{"formula": "GeSiO4", "sg": "P21", "case": "(001) surface, 7.0 Å film", "xc": "r2SCAN", "calculated electronic band gap [eV]": 3.5}
{"formula": "cubic AgBiLi2", "sg": "F-43m", "xc": "HSE06", "calculated electronic band gap [eV]": 0.0}
{"formula": "tetragonal CdS2Zn", "sg": "P-4m2", "xc": "HSE06@PBE", "calculated electronic band gap [eV]": 2.6}
{"formula": "monoclinic GeO6Si2", "sg": "C2", "xc": "HSE03", "calculated electronic band gap [eV]": 6.4}
{"formula": "litharge (OPb)", "case": "2D sheet, 4 layers", "xc": "revPBE", "calculated electronic band gap [eV]": 1.6, "experimental value": "bulk OPb (tetragonal, P4/nmm): band gap 1.9 eV (indirect)"}
{"formula": "HfZr5Au2Ag", "sg": "Fmm2", "xc": "LDA", "calculated electronic band gap [eV]": 0.0}
{"formula": "S", "sg": "P4/mmm", "xc": "PBEsol", "calculated electronic band gap [eV]": 0.0, "experimental value": "S (Fddd): band gap 2.6 eV (300 K)"}
{"formula": "A-La2O3", "case": "(11-20)-oriented surface, 5.9 Å film", "xc": "HSE06@PBE", "calculated electronic band gap [eV]": 3.7, "experimental value": "bulk La2O3 (P-3m1): band gap 6.0 eV"}